Calculated properties

ZnNi2SbO6 [R3, #146] | r2SCAN+U | magnetization: 0.34 T | spin polarisation P(E_F): 100 %